Crystal & Space group & Case & Functional & Remark & Result \\
\hline
clean W(110) + 7.1 F/nm² & - & recoil ejection of WF2 from the surface, outward-normal kick to the whole WF$_{2}$ group incl. shared ligands, 10 W-W and 3 F-W bonds to the surface, W 1.55 Å below the highest atom, 0.85 nm² cell, 0 K, single trajectory at 12.25 eV recoil & r²SCAN molecular dynamics & - & peak restoring force on the WF$_{2}$ group 5.21 eV/Å; distance risen by the WF$_{2}$ when the restoring force peaks 0.520 Å; θ of ejected WF$_{2}$ (from the normal, on clearing the surface) 34 deg; in-plane centre-of-mass kinetic energy of the WF$_{2}$ group as it comes free 0.30 eV; internal (rotational + vibrational) kinetic energy of the ejected WF$_{2}$ as it comes clear 0.31 eV; substrate kinetic energy as WF$_{2}$ escapes from the surface 1.21 eV \\
SiMe3Cl adsorbed on a free monolayer of MoSe2 & - & coverage 0.66 per nm², intact & RPBE-D3//r²SCAN+rVV10 & not checked against measurements & E$_{slab}$+ads − E$_{slab}$ − E$_{ads}$,free -0.45 eV \\
TaN (tantalum(III) nitride) & P-62m, No. 189 & Na dopant on a Ta site (Na$_{\mathrm{Ta}}$), lowest-energy inequivalent site, rich limits bounded by the elemental phases or spontaneous vacancy formation, competing compounds not considered & PBEsol on r²SCAN geometries & not checked against measurements; may not be converged with the cell's size & Na impurity formation energy in the Ta-rich limit, referenced to bulk Na 2.25 eV; Na impurity formation energy in the N-rich limit, referenced to bulk Na -0.44 eV \\
bixbyite diindium trioxide & - & Os dopant on an In site (Os$_{\mathrm{In}}$), In site surrounded by 6 O atoms averaging 2.18 Å away, m$_{tot}$(q = +2) = 3 μB, m$_{tot}$(q = +1) = 2 μB & r2SCAN meta-GGA & such values missed their lab check & Franck–Condon energy E$_{FC}$ in final charge state +2, from the ground-state geometry of initial charge state +1 0.65 eV; S$_{HR}$ in charge state +2, from the geometry of charge state +1 13; effective phonon energy ħΩ in charge state +2, along the +2/+1 configuration coordinate 43 meV; effective phonon energy ħΩ in charge state +1, along the +2/+1 configuration coordinate 40 meV \\
wurtzite aluminium nitride & - & defect pair of a Ca dopant on an Al site and a C dopant on a N site (Ca$_{\mathrm{Al}}$–C$_{\mathrm{N}}$), minimum-energy configuration at every charge state & DD-r²SCAN & not checked against measurements & relaxation volume in charge state -1 with the Fermi level at the valence band maximum 15.9 Å³; trace of the relaxation volume tensor for q = -1, E$_{F}$ at the CBM 8.9 Å³; ∂E^f/∂ε$_{biax}$, (001) plane, tensile ε > 0, q = -1, E$_{F}$ = VBM -537 meV/%; strain sensitivity of the charged-state formation energy at the VBM, q = -1, uniaxial tensile stress along [100], signed per unit tensile strain -191 meV/% \\
wurtzite gallium mononitride & - & Pd dopant on a Ga site (Pd$_{\mathrm{Ga}}$), charge +1, spin 1, about C3v symmetry, nucleus: Pd with 4 N at 1.97 to 2.06 Å, part of the defect and with the most spin & PBEsol on HSE06 geometries & - & spin-up minus spin-down electron count in the atom's Voronoi cell 0.763 electrons \\
single Mn adatom at a close-packed step of Rh(100) & - & - & transition-state theory on RPBE with PBEsol's prefactor & the same calculation in r2SCAN+rVV10 missed its lab check on barriers & hop frequency per pathway for crossing the descending step at 25 °C 0.00097 s⁻¹; hop frequency per pathway for crossing the descending step at 100 °C 1.3 s⁻¹; hop frequency per pathway for crossing the descending step at 250 °C 5000 s⁻¹; hop frequency per pathway for crossing the descending step at 400 °C 480000 s⁻¹ \\
h-boron nitride & - & defect pair of a vacant B site and N on the B site (Va$_{\mathrm{B}}$–N$_{\mathrm{B}}$), at the measured lattice, charge -2, spin 1/2, about C1 symmetry, nucleus: N with 3 B at 1.43 to 1.46 Å, 2.85 Å from the atom with the most spin & r²SCAN on HSE06 geometries & in a test radical the isotropic part was over 25% off the all-electron value & isotropic hyperfine parameter A$_{iso}$ of ¹⁴N 1.78 MHz; ¹⁴N anisotropic hyperfine constant b (A∥ = a + 2b) 1.64 MHz \\
MgF$_{2}$ (magnesium difluoride) & P4$_{2}$/mnm, No. 136 & rutile-type structure, shear on (001) along [010], other stresses relaxed & r2SCAN meta-GGA & - & stiffness of the softest long-wavelength acoustic mode at a shear strain of 33.2% 7.1 GPa \\
thermal ALD of MoSi$_{2}$ by sequential MoF$_{6}$, then SiHCl$_{3}$, then H$_{2}$ exposures on Mo/Si-terminated tetragonal-phase MoSi$_{2}$(110) & - & doses: 10 Pa for 2 s then 100 Pa for 10 s then 100 Pa for 10 s, with 5 s purges & a mean-field microkinetic model on rev-vdW-DF2 (worse than guessing on published processes) & this model missed its lab check; some by-products' volatility is assumed; saturation is unsure, as dense layers rebuild the surface; the precursor may go on decomposing, so the real window may end far lower; the film may be impure; by-products leave only because the model's crowding weakens their binding; a dose's limit may be the assumed depth at some temperatures & ALD window lower temperature limit, 50–400 °C scan 50 °C; high-temperature end of the ALD window for a scan from 50 to 400 °C 400 °C \\
entrance-channel complex of the gas-phase Ga(CH$_{3}$)F$_{2}$ + HF → GaF$_{3}$ + CH$_{4}$ protolysis & - & spin multiplicity 1 & ωB97X-D3(BJ) & - & H-C internuclear distance for the bond formed in going from reactants to products 3.60 Å; H-C Mayer bond order (bond formed by the reaction) 0.00 \\
α-cristobalite SiO$_{2}$(101) with a single-silanol surface concentration of 4.9 × 10¹⁴ cm⁻² & - & reaction O-Si(OEt)3* + NH2 → O-Si(OEt)2(OCHMe)* + NH3 (hydrogen abstraction by a radical; following O-H* + Si(OEt)4 → O-Si(OEt)3* + EtOH; the grafted Si is bonded to one O of the surface), 1.63 nm² supercell & HSE06-D3(BJ)//r²SCAN+rVV10 & not checked against measurements; depends by tenths of an eV on whether the radical is hydrogen-bonded; depends on whether the radical takes a hydrogen bond & ΔE‡ relative to the adsorbed reactants 0.25 eV; ΔE$_{TS}$ (vs. separated reactants) 0.10 eV; back-reaction barrier from the surface-bound products 0.85 eV; overall kinetic barrier (largest E$_{later}$ − E$_{earlier}$ over all pairs of states, counting desorption) 0.26 eV \\
zircon-type hafnium(IV) silicate & - & interstitial Zn (Zn$_{\mathrm{i}}$) diffusion, path: the lowest for long-range travel along one line, charge 0 & GGA-PBEsol & not checked against measurements & E$_{mig}$ 0.36 eV; ΔV$_{m}$ (> 0 if the migration barrier rises under compression) -1.8 Å³; dE_m/dε for in-plane biaxial strain, (001) plane (ε > 0 in tension) -100 meV/%; strain sensitivity of the diffusion (migration) barrier, ∂E$_{m}$/∂ε, uniaxial stress along [100], tension positive -47 meV/% \\
uncovered (111) face of iridium & - & band of the antisymmetric deformation of CH3 bonded to C (2 modes per cell) at the reacting site before the step Et* + H* → C2H6 (earlier: C2H6 dissociates at a bond to H), cell area 1.0 nm² & r²SCAN+rVV10 & such values missed their lab check in r2SCAN+rVV10 & harmonic wavenumber of the lowest mode in the band 1435 cm⁻¹; position of the band's highest-lying mode in the harmonic approximation 1452 cm⁻¹ \\
non-crystalline GeSe & - & reaction Ge-Ge + H2S → Ge-SH + H-Ge of one molecule with one Ge-Ge bond, attack at Ge bearing 2 Se and 1 Ge, leaving Ge bearing 2 Se and 2 Ge at 103°, 110° and 127° to the reacting bond, one 2.6 Å bond chosen for low transition-state energy & r²SCAN on r²SCAN+rVV10 geometries & not checked against measurements; a learned potential made the glass; includes a lasting rearrangement of the glass & E(pre-reaction complex) − E(empty glass) − E(free molecule) 0.73 eV \\
gaseous SnCl2(PMe3) & - & name: dichloro(trimethylphosphine)tin & binary-encounter-Bethe (BEB) theory on G0W0 levels//ωB97X-D3(BJ) & not checked against measurements & electron-impact ionization rate constant (Maxwellian EEDF, T$_{e}$ = 2 eV) 1e-15 m³/s; electron-impact ionization rate constant (Maxwellian EEDF, T$_{e}$ = 3 eV) 7.2e-15 m³/s; electron-impact ionization rate constant (Maxwellian EEDF, T$_{e}$ = 5 eV) 4.2e-14 m³/s; electron-impact ionization rate constant (Maxwellian EEDF, T$_{e}$ = 10 eV) 2e-13 m³/s \\